When interstitial hydrogen in amorphous InGaZnO₄ (in charge state +1, bonded as H–O(Ga)(In)2 with O–Ga 1.91 Å and O–In 2.27, 2.57 Å, next O 1.81 Å from H) is calculated with r²SCAN (remark: a learned potential made the glass; this method's wavenumbers just missed their lab check), the harmonic wavenumber of the O–H stretching mode is 3400 cm^-1, the O-H bond length is 0.982 angstrom and the Bader charge of H is 0.60 e.

We ran LAK + Landauer transport on P at the Σ9 (114)[1-10] symmetric tilt grain boundary in bcc Mo (solute in place of Mo, solute density per area 4.75 nm⁻²) (remark: the same calculation in r2SCAN missed its lab check on pure metals' clean boundaries; may not be converged) and found that its ΔγGB (specific resistance change from the clean GB) is 0.373 fΩ m², its Sharvin-corrected specific resistance is 1.33 fΩ m², its mean electron reflection probability is 61.2 % and its area-normalised Landauer conductance, G/A is 0.4595 ×10¹⁵ S/m².

We ran r2SCAN on HSE06 geometries on a N substitutional on O paired with a Mg substitutional on Si in α-quartz silicon dioxide (charge -1, spin 1, about C1 symmetry, nucleus: O with 2 Si at 1.60 to 1.62 Å, 2.71 Å from the atom with the most spin) (remark: in a test radical the isotropic part was over 25% off the all-electron value) and found that its isotropic ¹⁷O hyperfine constant A_iso is -4.62 MHz and its anisotropic part b of the ¹⁷O hyperfine interaction (A∥ = a_iso + 2b) is -1.37 MHz.

We ran r²SCAN on a vacancy of O in monoclinic HfO2 (space group P21/c) (on the O site with 4 Hf neighbours at a mean 2.20 Å, net spin 0 μB at charge 0 and 1 μB at charge -1) (remark: this method missed its lab check) and found that its (0/-) defect level above the top of the valence band is 4.47 eV and its (0/-) defect level below the bottom of the conduction band is 0.12 eV.